{"compound": "Co₂CuAl₃", "space_group": "P4/mmm", "system": "(101) surface plane, 13.4 Å film", "method": "HSE12s", "remark": "doubtful: the cells may be in different spin or electronic states, so their differences needn't come from the stated change", "near-Fermi-level density of states (DOS, window half-width ≈ 0.2 eV) [states/eV per atom]": 0.247}
{"compound": "Ba₃TcO₆", "space_group": "C2/m", "system": "(010) surface plane, 6.0 Å film", "method": "r²SCAN", "remark": "doubtful: the average over energy may be far from the value at the Fermi level itself, and can even change the other way", "near-Fermi-level density of states (DOS, window half-width ≈ 0.2 eV) [states/eV per atom]": 0.525}
{"compound": "α-TiAu", "system": "(100) surface plane, 9.9 Å film", "method": "HSE06", "near-Fermi-level density of states (DOS, window half-width ≈ 0.2 eV) [states/eV per atom]": 0.521}
{"compound": "Pt₂Pd", "space_group": "I4/mmm", "system": "(110) surface plane, 7.8 Å film", "method": "r2SCAN+D3(BJ)-ATM", "near-Fermi-level density of states (DOS, window half-width ≈ 0.2 eV) [states/eV per atom]": 1.660}
{"compound": "WMoSi₂", "space_group": "P4mm", "system": "(110) surface plane, 8.9 Å film", "method": "optB86b-vdW", "near-Fermi-level density of states (DOS, window half-width ≈ 0.2 eV) [states/eV per atom]": 0.486}
{"compound": "MgYPd₂", "space_group": "P4/mmm", "system": "(110) surface plane, 7.1 Å film", "method": "r2SCAN+D3(BJ)", "near-Fermi-level density of states (DOS, window half-width ≈ 0.2 eV) [states/eV per atom]": 0.519}
{"compound": "RuCoCu", "system": "(101̄0)-oriented film, about 9 Å thick", "method": "HSE06", "near-Fermi-level density of states (DOS, window half-width ≈ 0.2 eV) [states/eV per atom]": 0.362, "spin polarization near the Fermi level [%]": -22.89, "largest local spin magnetic moment μ_spin [Bohr magnetons]": 2.303}
{"compound": "Pd5Au4Ag2", "space_group": "P-1", "system": "(100) surface, 4.8 Å film", "method": "r²SCAN", "remark": "doubtful", "near-Fermi-level density of states (DOS, window half-width ≈ 0.2 eV) [states/eV per atom]": 0.722}
{"compound": "Sc₂InS", "system": "(112̄0)-oriented film, about 9 Å thick (on the ordered crystal's own axes)", "method": "r²SCAN", "near-Fermi-level density of states (DOS, window half-width ≈ 0.2 eV) [states/eV per atom]": 0.690}
{"compound": "Ta₂RuPt", "space_group": "C2/m", "method": "HISS+SOC", "near-Fermi-level density of states (DOS, window half-width ≈ 0.2 eV) [states/eV per atom]": 0.477}
{"compound": "Au₄Zn", "space_group": "R3̄m", "system": "(0001) surface plane, 11.4 Å film", "method": "PBEsol", "near-Fermi-level density of states (DOS, window half-width ≈ 0.2 eV) [states/eV per atom]": 0.279}
{"compound": "Mg₅Bi", "system": "(101̄0)-oriented film, about 8 Å thick ({11-20} on the underlying hexagonal axes)", "method": "r²SCAN", "near-Fermi-level density of states (DOS, window half-width ≈ 0.2 eV) [states/eV per atom]": 0.405}
{"compound": "Ca₃Y", "space_group": "P4/nmm", "system": "(001) surface plane, 21.5 Å film", "method": "r2SCAN+SOC", "near-Fermi-level density of states (DOS, window half-width ≈ 0.2 eV) [states/eV per atom]": 1.243}
{"compound": "Ta₂Ru", "space_group": "I4/mmm", "system": "(001) surface plane, 9.7 Å film", "method": "r²SCAN", "near-Fermi-level density of states (DOS, window half-width ≈ 0.2 eV) [states/eV per atom]": 1.303}
{"compound": "WRhPt", "space_group": "I4mm", "system": "(110) surface, 3.9 Å film", "method": "vdW-DF2", "remark": "doubtful", "near-Fermi-level density of states (DOS, window half-width ≈ 0.2 eV) [states/eV per atom]": 0.951}
{"compound": "UB₁₂", "space_group": "Fm3̄m", "system": "(001) surface plane, 11.1 Å film", "method": "rVV10", "near-Fermi-level density of states (DOS, window half-width ≈ 0.2 eV) [states/eV per atom]": 0.418}
{"compound": "TaCo", "space_group": "Cmcm", "system": "(010) surface plane, 4.1 Å film", "method": "PBEsol", "near-Fermi-level density of states (DOS, window half-width ≈ 0.2 eV) [states/eV per atom]": 1.441}
{"compound": "PdNiCu2", "space_group": "R-3m", "system": "(10-10) surface, 6.0 Å film", "method": "r²SCAN", "near-Fermi-level density of states (DOS, window half-width ≈ 0.2 eV) [states/eV per atom]": 0.745, "spin polarization near the Fermi level [%]": -41.06, "largest local spin magnetic moment μ_spin [Bohr magnetons]": 0.869}
{"compound": "HfZrTaS₆", "space_group": "P312", "system": "2D form, 2 layers", "method": "r2SCAN+D3(BJ)", "near-Fermi-level density of states (DOS, window half-width ≈ 0.2 eV) [states/eV per atom]": 0.408}
{"compound": "YCu₂As₂", "space_group": "P3̄m1", "system": "(112̄0) surface plane, 8.1 Å film", "method": "r²SCAN", "near-Fermi-level density of states (DOS, window half-width ≈ 0.2 eV) [states/eV per atom]": 0.466}
{"compound": "RuPt₂Al₄", "space_group": "R3̄m", "system": "(101̄1) surface plane, 10.8 Å film", "method": "PBEsol", "near-Fermi-level density of states (DOS, window half-width ≈ 0.2 eV) [states/eV per atom]": 0.394}
{"compound": "Ru₂Co₂CuAl₅", "space_group": "P4/mmm", "system": "(101) surface plane, 11.6 Å film", "method": "HISS", "near-Fermi-level density of states (DOS, window half-width ≈ 0.2 eV) [states/eV per atom]": 0.216, "largest local spin magnetic moment μ_spin [Bohr magnetons]": 1.922}
{"compound": "RhPt₂Bi₄", "system": "(001)-oriented film, about 12 Å thick (on the ordered crystal's own axes)", "method": "r²SCAN", "near-Fermi-level density of states (DOS, window half-width ≈ 0.2 eV) [states/eV per atom]": 0.573}
{"compound": "Sr₂CuSi", "space_group": "R3m", "system": "(112̄0) surface plane, 6.2 Å film", "method": "r²SCAN", "near-Fermi-level density of states (DOS, window half-width ≈ 0.2 eV) [states/eV per atom]": 0.488}
{"compound": "Rh₃Sn", "space_group": "I4/mmm", "system": "(100) surface plane, 5.9 Å film", "method": "WC", "near-Fermi-level density of states (DOS, window half-width ≈ 0.2 eV) [states/eV per atom]": 1.098}
{"compound": "SrNiSi₂", "space_group": "R3m", "system": "(112̄0) surface plane, 9.7 Å film", "method": "r2SCAN+rVV10", "remark": "doubtful", "near-Fermi-level density of states (DOS, window half-width ≈ 0.2 eV) [states/eV per atom]": 0.463}
{"compound": "BaZrP₂", "space_group": "R3̄m", "system": "(112̄0) surface plane, 9.8 Å film", "method": "r2SCAN+SOC", "near-Fermi-level density of states (DOS, window half-width ≈ 0.2 eV) [states/eV per atom]": 0.186}
{"compound": "NbRh5", "space_group": "Cmmm", "system": "(100) surface, 5.7 Å film", "method": "HSE06", "near-Fermi-level density of states (DOS, window half-width ≈ 0.2 eV) [states/eV per atom]": 1.030}
{"compound": "CsRh2As2", "space_group": "I4/mmm", "method": "LDA", "near-Fermi-level density of states (DOS, window half-width ≈ 0.2 eV) [states/eV per atom]": 0.326}
{"compound": "YCo₂BGe", "space_group": "I4mm", "method": "optB88-vdW", "near-Fermi-level density of states (DOS, window half-width ≈ 0.2 eV) [states/eV per atom]": 0.504}
{"compound": "SrInP", "space_group": "P4/nmm", "system": "(100) surface plane, 10.7 Å film", "method": "HSE06", "near-Fermi-level density of states (DOS, window half-width ≈ 0.2 eV) [states/eV per atom]": 0.222}
{"compound": "Ru2Ir2Co", "space_group": "R3m", "system": "(11-20) surface, 9.3 Å film", "method": "SOGGA", "near-Fermi-level density of states (DOS, window half-width ≈ 0.2 eV) [states/eV per atom]": 1.329, "spin polarization near the Fermi level [%]": -6.92, "largest local spin magnetic moment μ_spin [Bohr magnetons]": 1.671}